formula & symmetry & system & functional & remark & result \\
\hline
Sc4HfTiO10 & Cm & Hg substituting for Sc (site 1 of 4), 1 in 12 & DFT-HSE06 & - & calculated widest gap near the Fermi level 3.168 eV; calculated gap between filled and empty levels 1.380 eV; net spin moment of the cell 1 μB; largest spin moment on one atom 0.349 μB \\
ZnPd2Fe & - & (110)-cut slab, approximately 8 Å thick & vdW-DF-cx & - & density of states within about 0.2 eV of the Fermi level 0.655 states/eV per atom; spin polarisation near the Fermi level -59.24 %; largest spin moment on one atom 3.219 μB \\
monoclinic MoTa3 & #11 & (010) surface, 9.2 Å thick & EAM (force field) & - & surface energy 2.07 J/m² \\
Pt3S2Se2Te2 & Cm & neutral S interstitial, 36-atom cell, from the pure elements & rVV10 & doubtful: it relaxed to a cell whose proportions differ from the given one's by over 8% & formation energy 1.39 eV \\
2H-MoSe2 & - & Pd at the Mo position, 1 in every 8 substituted & rVV10 & - & substitution energy 3.12 eV \\
CdZn3O4 & P21 & As substituting for O (site 1 of 4), 1 in 16 & DFT (LDA) & - & net spin moment of the cell 1.012 μB; largest spin moment on one atom 0.401 μB \\
orthorhombic Al2In3P4As & #44 & - & DFT-r2SCAN & - & volume 24.0 Å³ per atom \\
monoclinic TaMgCaN3 & #11 & - & DFT-r2SCAN & - & volume 11.9 Å³ per atom \\
Sc2Pd5Al & Pbam & - & DFT-r2SCAN & - & density of states within about 0.4 eV of the Fermi level 0.507 states/eV per atom \\
Zr2TiZn3 & P4/mmm & (101) surface, 9.2 Å film & DFT-HSE06 & - & density of states within about 0.2 eV of the Fermi level 0.656 states/eV per atom \\
Tl2MoO4 & C2 & V substituting for Mo, 1 in 4 & AM05 & - & net spin moment of the cell 0.999 μB; largest spin moment on one atom 0.305 μB \\
rhombohedral Sr2NH & #166 & - & DFT-r2SCAN & - & calculated widest gap near the Fermi level 2.114 eV; calculated gap between filled and empty levels 2.114 eV \\
BePbZn6S8 & Cm & - & PBE0 & - & calculated widest gap near the Fermi level 2.221 eV; calculated gap between filled and empty levels 2.221 eV \\
hexagonal W3P2N & #190 & - & DFT-r2SCAN & doubtful: the cell and its end members may not have kept one structure & energy of mixing from WN and WP in the P-6m2 structure 245.4 meV/atom \\
ullmannite-type IrSbS & - & - & MACE-MPA-0+D3(BJ) (machine-learned potential) & - & formation energy -0.61 eV per atom \\
tetragonal NbZr2HfN4 & #123 & (110) surface, 11.2 Å thick & DFT-HSE06 & - & density of states within about 0.2 eV of the Fermi level 0.275 states/eV per atom \\